InGaZnO4 in a low-density amorphous state at 5.53 g/cm³, Zn atom (bonded to 4 O; 3.79 Å from the defect) at an O vacancy (charge 0; the missing O was bonded to 2 In and 1 Ga; nearest metals Ga at 1.2 Å, In at 1.8 Å, In at 2.6 Å, Ga at 3.3 Å and Zn at 3.6 Å) by HSE06 on r²SCAN geometries (remark: such values missed their lab check; a learned potential made the glass) => quadrupole coupling C_Q of ⁶⁷Zn 24.4 MHz
a-In-Zn-O (cation ratio In:Zn = 1:1), Zn atom (bonded to 4 O at 1.98 to 2.00 Å), defect-free, melt-quenched sample 4 by LAK on r²SCAN geometries (remark: such values missed their lab check; a learned potential made the glass) => quadrupole coupling C_Q of ⁶⁷Zn -10.7 MHz
amorphous In-Ga-Zn-O (In:Ga:Zn = 2:1:1), Zn atom (bonded to 4 O at 1.92 to 2.03 Å), defect-free, melt-quenched sample 5 by LAK on r²SCAN geometries (remark: such values missed their lab check; a learned potential made the glass) => quadrupole coupling C_Q of ⁶⁷Zn -10.4 MHz
amorphous In-Ga-Zn-O (In:Ga:Zn = 1:1:2), Zn atom (bonded to 4 O at 1.88 to 2.03 Å), defect-free, melt-quenched sample 6 by HSE06 on r²SCAN geometries (remark: such values missed their lab check; a learned potential made the glass) => quadrupole coupling C_Q of ⁶⁷Zn -27.6 MHz
amorphous In-Ga-Zn oxide (In:Ga:Zn = 1:3:6), Zn atom (bonded to 4 O; 3.03 Å from the defect) at an O vacancy (charge +2; the missing O was bonded to 2 Ga and 1 Zn; nearest metals Ga at 1.8 Å, Zn at 2.0 Å, Ga at 2.7 Å, Zn at 3.0 Å and Zn at 3.5 Å) by HSE06 on r²SCAN geometries (remark: such values missed their lab check; a learned potential made the glass; includes a lasting rearrangement of the glass; the sign means little, as η is near 1) => quadrupole coupling C_Q of ⁶⁷Zn -20.7 MHz
amorphous In-Ga-Zn oxide (In:Ga:Zn = 4:2:3), Zn atom (bonded to 5 O; 2.64 Å from the defect) at interstitial H (charge +1; as a hydroxyl; nearest metals Zn at 2.3 Å, In at 2.6 Å, In at 2.6 Å, Zn at 2.6 Å and In at 3.0 Å) by r2SCAN (remark: such values missed their lab check; a learned potential made the glass; the structure isn't a minimum in HSE06; includes a lasting rearrangement of the glass) => quadrupole coupling C_Q of ⁶⁷Zn 24.1 MHz, field-gradient asymmetry η 0.32
a-In-Zn-O (cation ratio In:Zn = 1:5), Zn atom (bonded to 4 O; to 5 O without the defect; 2.27 Å from the defect) at an O vacancy holding one H (charge +1; as H on metal; the missing O was bonded to 4 Zn; nearest metals Zn at 1.8 Å, Zn at 1.8 Å, Zn at 2.4 Å, Zn at 2.9 Å and Zn at 3.1 Å) by r2SCAN (remark: such values missed their lab check; a learned potential made the glass) => quadrupole coupling C_Q of ⁶⁷Zn -21.0 MHz, field-gradient asymmetry η 0.20
a-In-Zn-O (cation ratio In:Zn = 1:3), Zn atom (neighbours O at 1.94, 1.96 and 2.03 Å; H at 1.64 Å; nearest metal Zn at 2.79 Å; 1.64 Å from the defect) at an O vacancy holding two H (charge 0; as two H on metals; the missing O was bonded to 2 In and 2 Zn; nearest metals Zn at 1.9 Å, Zn at 2.3 Å, In at 2.4 Å, In at 2.6 Å and Zn at 2.7 Å) by HSE06 on r²SCAN geometries (remark: such values missed their lab check; a learned potential made the glass; includes a lasting rearrangement of the glass) => quadrupole coupling C_Q of ⁶⁷Zn 30.8 MHz, field-gradient asymmetry η 0.55
a-Ga-Zn-O (cation ratio Ga:Zn = 1:5), Zn atom (bonded to 5 O; 3.66 Å from the defect) at interstitial H (charge -1; as H on metal; nearest metals Zn at 1.6 Å, Zn at 1.7 Å, Zn at 2.2 Å, Zn at 2.8 Å and Zn at 3.2 Å) by HSE06 on r²SCAN geometries (remark: such values missed their lab check; a learned potential made the glass; usually not the lowest form at this charge; includes a lasting rearrangement of the glass) => quadrupole coupling C_Q of ⁶⁷Zn -19.4 MHz
a-In-Zn-O (cation ratio In:Zn = 1:2), Zn atom (bonded to 5 O at 1.96 to 2.32 Å), defect-free, melt-quenched sample 1 by r²SCAN with semicore states (remark: such values missed their lab check; a learned potential made the glass) => quadrupole coupling C_Q of ⁶⁷Zn -20.3 MHz
amorphous In-Ga-Zn-O (In:Ga:Zn = 2:1:3), Zn atom (bonded to 4 O; 3.06 Å from the defect) at interstitial H (charge -1; as a hydroxyl; nearest metals Zn at 2.4 Å, Zn at 2.5 Å, In at 2.6 Å, In at 2.6 Å and In at 2.7 Å) by LAK on r²SCAN geometries (remark: such values missed their lab check; a learned potential made the glass; metals trap two of the electrons, and in HSE06 such forms are almost never as stable as charge +1; includes a lasting rearrangement of the glass) => quadrupole coupling C_Q of ⁶⁷Zn 13.4 MHz
amorphous In-Ga-Zn-O (In:Ga:Zn = 2:1:2), Zn atom (bonded to 4 O; 2.89 Å from the defect) at interstitial H (charge +1; as a hydroxyl; nearest metals Zn at 2.5 Å, Zn at 2.6 Å, In at 2.8 Å, Zn at 2.9 Å and Zn at 3.0 Å) by r2SCAN (remark: such values missed their lab check; a learned potential made the glass) => quadrupole coupling C_Q of ⁶⁷Zn 24.9 MHz, field-gradient asymmetry η 0.81
amorphous Ga-Zn oxide (Ga:Zn = 2:1), Zn atom (bonded to 4 O; 3.22 Å from the defect) at interstitial H (charge -1; as H on metal; nearest metals Ga at 1.6 Å, Zn at 1.8 Å, Ga at 2.9 Å, Ga at 3.2 Å and Zn at 3.2 Å) by LAK on r²SCAN geometries (remark: such values missed their lab check; a learned potential made the glass; usually not the lowest form at this charge; includes a lasting rearrangement of the glass) => quadrupole coupling C_Q of ⁶⁷Zn 18.2 MHz
amorphous In-Ga-Zn oxide (In:Ga:Zn = 1:1:4), Zn atom (bonded to 4 O at 1.90 to 2.04 Å) (the lower in coupling of 2 such), defect-free, quenched sample 1 by r²SCAN with semicore states (remark: such values missed their lab check; a learned potential made the glass) => quadrupole coupling C_Q of ⁶⁷Zn -19.4 MHz
a-Ga-Zn-O (cation ratio Ga:Zn = 1:2), Zn atom (bonded to 4 O; 2.81 Å from the defect) at interstitial H (charge +1; as a hydroxyl; nearest metals Zn at 2.5 Å, Zn at 2.7 Å, Zn at 2.8 Å, Ga at 2.8 Å and Ga at 3.1 Å) by LAK on r²SCAN geometries (remark: such values missed their lab check; a learned potential made the glass; includes a lasting rearrangement of the glass) => quadrupole coupling C_Q of ⁶⁷Zn -26.5 MHz
a-Ga-Zn-O (cation ratio Ga:Zn = 1:1), Zn atom (with a share of the trapped electrons; neighbours O at 1.99, 2.00 and 2.08 Å; nearest metal Ga at 2.39 Å; 1.59 Å from the defect) at an O vacancy (charge 0; the missing O was bonded to 1 Ga and 2 Zn; nearest metals Ga at 1.4 Å, Zn at 1.6 Å, Zn at 2.2 Å, Ga at 3.1 Å and Ga at 3.5 Å) by LAK on r²SCAN geometries (remark: such values missed their lab check; a learned potential made the glass) => quadrupole coupling C_Q of ⁶⁷Zn 19.0 MHz, field-gradient asymmetry η 0.66